Calculated properties

crystal	space group	case	functional	remark	result
MoGa<sub>5</sub>	C2/c	Sn<sub>Ga</sub> center (10-fold site), 1 in every 30 substituted	HSE06 hybrid DFT	doubtful: it includes the strain energy of another functional's geometry	ΔE<sub>sub</sub> 1.2 eV
Nb3W2Mo	P4mm	-	HSE12+SOC	-	DOS within ~0.2 eV of E<sub>F</sub> 0.518 states/eV per atom
NaCl-type RaO	-	Y substituting for Ra, 1 in 16	MS-B86bl	doubtful: the moment doesn't fit the electron count, so bands are partly filled on this k-mesh	net spin magnetization integrated over the cell 0.777 Bohr magnetons; highest spin magnetic moment among all atomic sites 0.025 Bohr magnetons
Zr<sub>2</sub>NbSi<sub>2</sub>	P4/mbm	-	HSE06 hybrid DFT	-	DOS within ~0.2 eV of E<sub>F</sub> 0.323 states/eV per atom
BaSn<sub>2</sub>Te<sub>3</sub>(10-10) surface	P-3m1	film 15.9 angstroms in thickness	optB88-vdW	-	E<sub>vac</sub> − E<sub>VBM</sub> 4.6 eV
Sc<sub>4</sub>AsPSb<sub>2</sub>	P4/mmm	-	rev-vdW-DF2	doubtful: it includes the strain energy of another functional's geometry	mixing energy relative to Sc<sub>2</sub>AsSb and Sc<sub>2</sub>PSb in the P4/mmm structure 2.045 meV per atom
TiNb<sub>2</sub>Ge<sub>6</sub>	C222	-	HISS	-	theoretical VBM–CBM gap 0.0 eV
Co<sub>3</sub>Ni<sub>2</sub>Cu<sub>3</sub>	R3m	-	DFT (PBEsol)	-	DOS within ~0.4 eV of E<sub>F</sub> 0.990 states/eV per atom; DOS spin polarization near E<sub>F</sub> -46.25 %; highest spin magnetic moment among all atomic sites 1.675 Bohr magnetons
Ag<sub>6</sub>ZnGa	P4/mmm	neutral H<sub>i</sub> center, supercell size: 32 atoms	HSE06 hybrid DFT	-	DOS within ~0.4 eV of E<sub>F</sub> 0.229 states/eV per atom
Zr<sub>4</sub>C<sub>2</sub>O	C2/m	-	SevenNet-l3i5 (machine-learned potential)	without LO-TO splitting	highest-frequency Γ mode without LO–TO splitting 595 1/cm
YHg3	P63/mmc	Ag substituting for Hg, 1 in 18	r2SCAN+SOC	-	DOS within ~0.4 eV of E<sub>F</sub> 0.495 states/eV per atom
SrMgAg<sub>2</sub>Zn<sub>2</sub>(11-20) surface	P-3m1	film 6.8 angstroms in thickness	HSE06 hybrid DFT	-	theoretical VBM–CBM gap 0.0 eV